Calculated properties

[optB88-vdW//rev-vdW-DF2] reaction Ta((CH3)3CNH)(NH3)* → Ta((CH3)3CNH2)(NH2)* on N-terminated ε-TaN(10-11) (remark: the same calculation in rev-vdW-DF2 missed its lab check): activation barrier from the adsorbed reactant = 1.08 eV
[DFT-PBEsol] polar orthorhombic (Pca21) Hf0.5Zr0.5O2 with Ce on 6.25% of the cation sites, clamped to the polar phase's (001) plane at -3% biaxial strain, in its own lowest orientation, one quasi-random Hf15Zr15Ce2O64 cell (remark: not checked against measurements): shortest edge of the pseudocubic cell = 4.909 Å, middle edge of the pseudocubic cell = 5.103 Å, longest edge of the pseudocubic cell = 5.321 Å
[DFT-r2SCAN] non-crystalline InGaZnO4, In atom (with a share of the trapped electrons; neighbours O at 2.19, 2.33, 2.37 and 2.40 Å; nearest metal Zn at 2.68 Å; 2.04 Å from the defect) at an O vacancy holding one H (charge -1; as H on metal; the missing O was bonded to 1 In, 1 Ga and 2 Zn; nearest metals Ga at 2.0 Å, In at 2.1 Å, Zn at 2.3 Å, Zn at 2.4 Å and In at 3.6 Å) (remark: such values missed their lab check, which had only other elements; a learned potential made the glass; it may ionize in a larger cell; metals trap two of the electrons, and in HSE06 such forms are almost never as stable as charge +1): quadrupole coupling C_Q of ¹¹⁵In = -314 MHz, field-gradient asymmetry η = 0.15
[transition-state theory on CCSD(T)//PBE0-D3(BJ)] gas-phase reaction SiI4 + H2S → SiI3(SH) + HI (remark: not checked against measurements; the barrier from the reactants' complex may be much higher): log10 of the rate per molecule in s⁻¹ under 100 Pa of the co-reactant (200 °C) = -12.6, log10 of the rate per molecule in s⁻¹ under 100 Pa of the co-reactant (300 °C) = -9.8, log10 of the rate per molecule in s⁻¹ under 100 Pa of the co-reactant (400 °C) = -7.9
[RPBE] single Ir adatom atop a coherently strained Ru monolayer on Ir(111) (remark: the same calculation in r2SCAN+rVV10 missed its lab check on metal adatoms; the added element's arrangement is assumed): adsorption energy from the free atom (negative if bound) = -5.754 eV
[DFT-r2SCAN] YPtSn (Pnma, no. 62), r2SCAN structure, axes b < a < c: ballistic conductance per area (across the (111) plane) = 0.448 ×10¹⁵ S/m²
[r²SCAN molecular dynamics] initially clean W(110) with 4.7 H atoms added per nm², recoil ejection of H from the surface, kick along the outward normal to the H atom, which has 3 H-W bonds to the surface and is outermost, 0.85 nm² cell at 0 K, one trajectory after a recoil of 3.329 eV: gain in potential energy (at 2.19 fs) = 0.55 eV, gain in potential energy (at 4.75 fs) = 1.59 eV, gain in potential energy (at 8.2 fs) = 2.52 eV, gain in potential energy (at 13.24 fs) = 2.91 eV, gain in potential energy (at 20.04 fs) = 3.06 eV
[HSE06-D3(BJ)//r²SCAN+rVV10] (101) face of low cristobalite (SiO2) bearing 4.9 F atoms per nm², etch step (*O)SiF3 + HF(g) + H2O(g) → *OH + H2O(g) + SiF4(g) (HF breaking the last Si-O back bond, with H2O as the proton's relay; once the site has reacted with 2 HF), 1.63 nm² cell (remark: r2SCAN+rVV10 missed its lab check on barriers; a higher saddle may lie on the way; the saddle covers only a later part of the step; the saddle covers only part of the step): reverse barrier (from the adsorbed products) = 0.77 eV
[LC-ωPBE-D3(BJ)/SMD//B3LYP-D4] cleavage of the Si–N bond of the silicon nitride cluster model Si(OH)3-NHSiF3 by H3PO4 in aqueous solution, 3 further explicit waters, etchant at 1 mol/L, associative path (remark: this method missed its lab check): Gibbs energy of the reactant complex relative to the separated reactants (25 °C) = 21.6 kJ/mol, Gibbs energy of the first transition state relative to the separated reactants (Si-O forms, 25 °C) = 41.5 kJ/mol, Gibbs energy of the first intermediate relative to the separated reactants (adduct, 25 °C) = 32.6 kJ/mol, Gibbs energy of the second transition state relative to the separated reactants (H transfer, 25 °C) = 43.9 kJ/mol, Gibbs energy of the second intermediate relative to the separated reactants (adduct, 25 °C) = 31.9 kJ/mol, Gibbs energy of the third transition state relative to the separated reactants (H transfer, 25 °C) = 65.1 kJ/mol
[scalar-relativistic CCSD(T)] isolated system of one neutral titanium atom and one neutral platinum atom, lowest electronic state found, relative to the separate atoms (remark: not checked against measurements; lacks spin-orbit coupling, which matters here): interaction energy (1.6 Å apart) = 2.494 eV, interaction energy (1.8 Å apart) = -2.687 eV, interaction energy (2 Å apart) = -4.143 eV
[rev-vdW-DF2//r²SCAN+rVV10] Nb(110) with 3.3 Cl per nm² on its terrace, etch step *NbCl + *Cl → NbCl2(g) (the Nb is an adatom, and takes Cl from the terrace), 1.23 nm² cell (remark: not checked against measurements; the open-shell product is less sure): desorption energy of the gaseous product = 5.06 eV, desorption energy of the gaseous product (from its lowest adsorbed form found) = 5.23 eV
[r²SCAN+rVV10 with PBEsol's Born charges and ε∞] La/Al co-doped SrTiO3 perovskite (1 La replacing Sr and 1 Al replacing Ti per 4 f.u.), lowest arrangement found, (001) film at -3% biaxial strain, space group P2, pseudocubic axes a ≤ b, single domain at 0 K and fixed strain (remark: this method missed its lab check; for one orientation of the dopants; omits the quantum motion that keeps real SrTiO3 non-polar): permittivity between fields of ±1 MV/cm (normal to the film) = 102, polarization induced by 1 MV/cm (normal to the film, in the stiffer sense) = 8.72 μC/cm², energy density stored at 1 MV/cm (normal to the film, in the stiffer sense) = 4.00 J/cm³
[optB88-vdW//r²SCAN+rVV10] amorphous Al2O3 with a surface F density of 7.2 nm⁻², reaction F* + MoOCl4 → MoOFCl4* (bound by one of its O in the place of that F), 1.11 nm² cell (remark: r2SCAN+rVV10 missed its lab check on barriers; includes a rearrangement of the surface; one patch of a glass that a learned potential made; the slab has a lower form): activation barrier (from the adsorbed state) = 1.04 eV
[RPBE//rev-vdW-DF2] the reaction MoCl5(g) + 5/2 H2O(g) → Mo(s) + 5/4 O2(g) + 5 HCl(g) (remark: this method missed its lab check, putting depositions too far uphill): electronic reaction energy = 6.39 eV, reaction free energy with each gas at 1 bar (200 °C) = 4.29 eV, reaction free energy with each gas at 1 bar (300 °C) = 3.95 eV, reaction free energy with each gas at 1 bar (400 °C) = 3.61 eV
[PBE0-D3(BJ)//ωB97X-D3(BJ)] gas-phase dissociation Mo(NtBu)F → MoF + NtBu (remark: not checked against measurements): bond dissociation energy at 0 K = 4.67 eV
[r²SCAN+rVV10] β-Si3N4(0001) functionalized with NH2 at 6.0/nm² and NH at 6.0/nm², loss peak (mostly the N-H stretch of weakly hydrogen-bonded NH bonded to two Si) in the infrared difference spectrum (after less before, reacting groups only, field normal to the surface, 20 cm-1 line width) of the step N-H* + Hf(OMe)4 → N-Hf(OMe)3* + MeOH, 1.5 nm² cell (remark: such values missed their lab check in r2SCAN+rVV10; the product may have lower forms): harmonic wavenumber = 3392 cm-1
[DFT-r2SCAN] V_O–F complex near the a-Al2O3/a-SiO2 interface, 0.6 Å into the amorphous Al2O3 from interface 1 (remark: one site in one model; includes a wider rearrangement of the stack; an unsure charge correction; not checked against measurements): binding energy (positive if bound) relative to a free F atom (charge +1 before and after) = 7.30 eV, binding energy (positive if bound) relative to a free F atom (Fermi level at mid-gap of amorphous Al2O3) = 6.37 eV
[HSE06 ΔSCF on r²SCAN geometries] amorphous InGaO_x (In/Ga = 1/1), Ga atom (neighbours O at 1.80, 1.83 and 1.86 Å; H at 1.70 Å; nearest metal Ga at 3.18 Å; 1.7 Å from the defect) at an O vacancy holding two H (charge +2; as one H on metal and a hydroxyl; the missing O was bonded to 1 In and 2 Ga; nearest metals Ga at 1.8 Å, Ga at 1.9 Å, In at 2.4 Å, Ga at 3.4 Å and In at 3.8 Å) (remark: not checked against measurements; a learned potential made the glass; without the cell's charged background, about 0.2 eV higher per unit of positive charge): core-level Ga 2p binding-energy shift (relative to its element's mean in the defect-free film) = 0.84 eV
[r²SCAN+rVV10] supported Cu_6 cluster on 1L SnS2 (1T polytype), unreacted with the surface (remark: this method missed its lab check; a larger cell may hold a lower, longer shape; rests on an intact structure that is metastable against reacting with the surface; the flat form isn't level): energy of the heaped or upright form less the flat-lying form = -0.39 eV
[rev-vdW-DF2//r²SCAN+rVV10] Pt (111), bare, reaction MoCl5 → MoCl4* + Cl* at a full inhibitor layer of acetic acid (bound by AcOH → C2H3O2* + ½ H2; 7.2 per nm²), 1.67 nm² cell (remark: not checked against measurements; a surface atom is drawn up, over an unknown barrier; an inhibitor lifts off the surface, over an unknown barrier; an unconfirmed saddle; includes a rearrangement of the surface; the inhibitors move aside, over an unknown barrier): transition-state energy (relative to the separated reactants) = 1.11 eV, shift of the transition-state energy by the inhibitor (inhibited less uninhibited surface, each at its best site) = 3.47 eV
[RPBE] interstitial O at the (131) twin boundary in C54 TiSi2, one solute atom per 0.73 nm², with a the shortest axis and c the longest (remark: not checked against measurements): Rice-Wang change in the work of separation per solute atom (negative if embrittling) (solute at its most stable site on either fracture surface) = -2.23 eV
[DFT-r2SCAN] β-gallium oxide (C2/m, no. 12), C in an interstitial position (C_i), net spin 1 μB at charge +3 and 0 μB at charge +2, in a metastable form at charge +3 (remark: one charge is never the lowest (negative U)): mass-weighted displacement ΔQ between the charge states (+3/+2) = 5.84 amu^½ Å, largest displacement of an atom between the charge states (+3/+2) = 0.80 Å
[DFT-HSE06] baddeleyite-type hafnium oxide, vacancy–H complex (V_Hf–H_i), in its lowest form at each charge (remark: not checked against measurements): change in formation energy at a hydrostatic volume change of -1.5% (charge -3, Fermi level at the valence band top) = 144 meV, change in formation energy at a hydrostatic volume change of +1.5% (charge -3, Fermi level at the valence band top) = -120 meV, change in formation energy at -2% biaxial strain in the (001) plane (charge -3, Fermi level at the valence band top) = 375 meV, change in formation energy at +2% biaxial strain in the (001) plane (charge -3, Fermi level at the valence band top) = -361 meV, change in formation energy at -1% strain under uniaxial stress along [100] (charge -3, Fermi level at the valence band top) = 152 meV, change in formation energy at +1% strain under uniaxial stress along [100] (charge -3, Fermi level at the valence band top) = -158 meV
[rev-vdW-DF2] reaction Co(acac)3* → Co(acac)2* + acac* on Si-terminated CoSi2(111), acac: acetylacetonate (remark: this method puts whole depositions too far uphill): reaction energy (each species adsorbed separately) = -1.29 eV
[scalar-relativistic ωB97M-V] isolated system of one neutral lithium atom and one neutral barium atom, lowest electronic state found, head-on collision, by centre-of-mass energy (remark: not checked against measurements): distance of closest approach (at 1000 eV) = 0.3454 Å, distance of closest approach (at 3000 eV) = 0.2105 Å
[DFT-HSE06] 4H-SiC (P63mc), interstitial Si, net spin 1 μB at charge +1 and 0 μB at charge 0 (remark: a lower state was found; one charge is never the lowest (negative U); such energies were too low in their lab check): vertical emission energy if radiative (electron capture at charge +1) = 0.91 eV, vertical photoionization energy (electron release from charge 0) = 1.72 eV, vertical emission energy if radiative (hole capture at charge 0) = 1.42 eV, vertical photoionization energy (hole release from charge +1) = 2.23 eV
[DFT-r2SCAN] cubic yttrium oxide (Ia-3, no. 206): top of the phonon bands (160-site supercell, without LO-TO splitting) = 619 cm-1
[HSE06 on r²SCAN geometries] amorphous InGaZnO_x (In/Ga/Zn molar ratio 2/3/1), O atom (neighbours Ga at 1.87 Å (which has 4 O), Ga at 1.88 Å (4 O), Zn at 2.03 Å (4 O); 2.4 Å from the defect) at interstitial H (charge 0; as H on metal; nearest metals Zn at 1.8 Å, Ga at 2.2 Å, In at 2.5 Å, Ga at 3.2 Å and Ga at 3.4 Å) (remark: a learned potential made the glass; the structure isn't a minimum in HSE06; this form is never the stable one in HSE06): isotropic ¹⁷O hyperfine coupling = -21.9 MHz, principal ¹⁷O hyperfine value (smallest in size) = -12.7 MHz, principal ¹⁷O hyperfine value (middle in size) = -13.4 MHz, principal ¹⁷O hyperfine value (largest in size) = -39.5 MHz
[ωB97M-V without VV10//ωB97X-D3(BJ)] gaseous GaO2, name: gallium dioxide: dipole moment = 2.77 D
[r²SCAN+rVV10] monoclinic ZrO2, space group P21/c, doped with lanthanum (6.25% of cation sites) and containing 1.56% compensating oxygen vacancies, clamped to the polar phase's (001) plane at -2% biaxial strain, in its own lowest orientation, one quasi-random Zr30La2O63 cell: volume per cation site = 34.47 Å³, mean in-plane stress (positive if tensile) = -8.7 GPa
[RPBE//rev-vdW-DF2] SiBr2I2(ads) → SiBrI2(ads) + Br(ads) on Si-terminated NbSi2(10-12) (remark: further bonds break past the saddle): energy of the transition state relative to the gas-phase reactant = 0.46 eV
[DFT-PBEsol] diffusion of the Al self-interstitial along the coincidence interface of NiAl(110) with Ru(0001), matched at 8:15 surface cells, rotated by 30°, Ru strained by -0.2% and -2.2% (remark: the same calculation in r2SCAN missed its lab check; an idealized interface; the defect's lowest form includes an antisite, and might come apart): segregation energy from the same defect in bulk NiAl (negative if bound) = -3.03 eV